Calculated properties

Crystal & Space group & System & Theory & Mean NN distance [Å] & Film thickness measured between the outermost atomic centers [Å] & Minimum atomic pair distance r_min [Å] \\
\hline
tetragonal WCu4Al3 (110) surface & P4/mmm & thickness t = 9.7 Å & DFT (r2SCAN) & 2.496 & 8.467 & 2.418 \\